First-principles data

With r2SCAN, we obtain for Be2 Hf1 (space group P6/mmm) (+0.75% uniaxial strain parallel to [11$\bar{2}$0]) a mean transverse normal strain of -0.134 %.

With PBEsol, we obtain for Ge2 Mn1 (space group P4/mmm) (spin-restricted) a density of states N(E) averaged over approximately E$_F$ ± 0.4 eV of 0.820 states/eV per atom and a ΔE vs. FM start of 22.58 meV per Mn atom.

With r2SCAN+D3(BJ), we obtain for Pt2 S8 V1 Zr1 (space group P3m1) (0.5 GPa) a dilatation ΔV/V of -1.394 %.

Calculations on TiRu6Ge6 (space group P6/mmm) with r2SCAN yield a V/N of 15.3 Å^3/atom.

With r2SCAN, we obtain for Cl8 Cs2 Hg2 Pd1 (space group C2/m) (remark: doubtful) a hole effective mass (harmonic mean over directions) of 3.298 m0.

With HSE06+D3, we obtain for C4H4N8 (space group P21/c) (at 0.5 GPa) (remark: doubtful) a hole effective mass (harmonic mean over directions) of 2.990 m0.

With r2SCAN, we obtain for Cu1 Mn2 Se4 (space group C2/m) a density of states N(E) averaged over approximately E$_F$ ± 0.2 eV of 0.378 states/eV per atom, a spin polarization near the Fermi level of 92.48 % and a maximum local spin moment of 3.886 μB.

With GFN1-xTB (tight binding), we obtain for As1 Ga2 In3 P4 (space group I$\bar{4}$m2) a V/N of 24.7 Å^3/atom.

With TPSS, we obtain for Hf1 O3 (space group Cmcm) ((010)-plane biaxial strain: +1%) a calculated band-gap energy of 3.27 eV.

Calculations on Ca1 Ge1 Ni2 Si1 (space group P4/nmm) with HISS yield a calculated band-gap energy of 0.00 eV.

With r2SCAN, we obtain for Mo2PtNiSi2 (space group F-43m) a V/N of 15.7 Å^3/atom.

With r2SCAN, we obtain for Ag3 K1 Rb2 Sb2 (space group R$\bar{3}$m) ((10$\bar{1}$0)-plane biaxial strain: +1%) an a-axis length of 6.321 angstrom, a c-axis lattice parameter of 23.14 angstrom, a mass density of 4.786 g/cm^3, a mean nearest-neighbour (NN) spacing of 3.117 angstrom, a smallest first-neighbour distance of rubidium of 3.654 angstrom and a first-shell Rb bond distance (max.) of 4.110 angstrom.

Calculations on As4 Ga2 Mg1 Si1 (space group Ama2) with PBEsol yield a relative energy E$_{rel}$ (reference: I$\bar{4}$2m ordering) of 41.88 meV/atom.

With r2SCAN, we obtain for Ag2 Al1 Cl6 Na1 (space group R3) ((10$\bar{1}$0)-plane biaxial strain: +1.6%) a c-axis lattice parameter of 17.60 angstrom, a mass density of 3.521 g/cm^3, a mean nearest-neighbour (NN) spacing of 2.432 angstrom, a smallest first-neighbour distance of silver of 2.604 angstrom, a first-shell Ag bond distance (max.) of 3.043 angstrom and a relative change in the (10$\bar{1}$0) interplanar spacing of -1.563 %.

Calculations on As4 Cd2 In1 V1 (space group I$\bar{4}$) ((001)-plane biaxial strain: +1.5%) with PBEsol+DMFT yield a largest local d moment surviving at long times in the paramagnet of 0.096 μB, a max. d-shell μ$_{inst}$ of 1.817 μB and a quasi-particle mass in units of the bare band mass of 1.126.

With LDA, we obtain for WTa5Ti2 (space group P-4m2) a V/N of 16.9 Å^3/atom.